DFT results

Formula & Symmetry & System & Theory & Remark & Result & measured \\
\hline
ordered Al$_{0.5}$Ga$_{1.5}$O$_{3}$ & R3, no. 146 & - & GGA-PBE & - & average high-frequency dielectric constant 4.127; n$_{avg}$ (long-wavelength limit, mean over directions) 2.031; optical anisotropy Δn (n$_{e}$ − n$_{o}$) -0.026 & - \\
CaAg & R$\bar{3}$m, no. 166 & - & r²SCAN & - & density of states within about 0.4 eV of the Fermi energy 0.657 states/eV per atom; Hill-averaged shear modulus G$_{H}$ 16.71 GPa; E$_{VRH}$ 43.99 GPa; VRH Poisson's ratio 0.316; aggregate compressional wave velocity V$_{P}$ 3.560 km s⁻¹; polycrystalline transverse sound velocity 1.845 km s⁻¹ & - \\
GaAlN2 & P3m1 & (11-20) surface, 6.3 Å film & GGA-PBE & - & conduction band minimum below the vacuum level 3.66 eV & - \\
ordered WS$_{1.5}$Se$_{0.5}$ & P3m1, no. 156 & As$_\text{Se}$, sublattice concentration 1/4 & LDA & doubtful: it includes the strain energy of another functional's geometry & substitution energy 1.61 eV & - \\
CdO & F-43m & (110) surface, 7.2 Å film & PBE+D3 & - & theoretical bandgap energy 0.63 eV & bulk CdO (Fm-3m): optical gap 2.3 eV (direct) \\
wurtzite aluminum phosphide & P6$_{3}$mc, no. 186 & (10$\bar{1}$0)-oriented surface, 13.5-Å-thick slab & GGA-PBE & - & conduction band minimum below the vacuum level 3.92 eV & - \\
ordered ZnS$_{0.6}$Se$_{0.4}$ & R3m, no. 160 & (11$\bar{2}$0)-oriented surface, 7.7-Å-thick slab & PET-MAD-S 1.6 (machine-learned potential) & - & γ$_{surf}$ 0.45 J m⁻² & - \\
Ta2W3Mo2 & Fmm2 & Nb substituting for W (next to 4 Mo and 4 W), 8.33% Nb & WC & - & density of states within about 0.4 eV of the Fermi energy 0.535 states/eV per atom & - \\
CrSn$_{2}$ & P6$_{4}$22, no. 181 & (0001)-oriented surface, 7.4-Å-thick slab & GGA-PBEsol & - & electron work function 4.19 eV & - \\
InGaAlP$_{3}$ & P3m1, no. 156 & neutral Al$_\text{i}$, 24-atom simulation cell & r²SCAN & - & theoretical maximum bandgap in the neighbourhood of the Fermi energy 0.604 eV; theoretical energy of the lowest unoccupied state relative to the highest occupied state 0.000 eV & - \\
Fe$_{2}$CoNi & Pmmm, no. 47 & (110)-oriented surface, 7.9-Å-thick slab & LDA & - & theoretical bandgap energy 0.00 eV & - \\
rutile hafnium oxide & - & - & GGA-PBEsol & - & cell parameter a 4.811 Å; c 3.198 Å; ρ 9.444 g/cm3; mean nearest-neighbour distance 2.076 Å; average distance between Hf and its 6 nearest neighbours 2.077 Å & HfO2 (phase not stated): density 10.108 g/cm³ (X-ray diffraction) \\
ordered Mg$_{0.5}$Zn$_{0.5}$Se & P6$_{3}$mc, no. 186 & (10$\bar{1}$0)-oriented surface, 7.2-Å-thick slab & HSE06@PBE & - & ionization energy 6.56 eV & - \\
Hg$_{5}$SSe$_{2}$Te$_{2}$ & R3m, no. 160 & - & Stillinger-Weber (force field) & - & Hill-averaged shear modulus G$_{H}$ 16.47 GPa; E$_{VRH}$ 44.42 GPa; stiffness matrix element C11 71.07 GPa; stiffness matrix element C12 37.74 GPa; stiffness matrix element C13 36.03 GPa; stiffness matrix element C33 78.27 GPa & - \\
ordered Ge$_{0.5}$Sn$_{0.5}$O$_{2}$ & Cmmm, no. 65 & - & GGA-PBEsol & doubtful: it includes the strain energy of another functional's geometry & ΔH$_{f}$ -1.71 eV per atom & - \\
Pt2S3Te & - & sheet & HSEsol & doubtful & conduction band minimum below the vacuum level 4.77 eV & - \\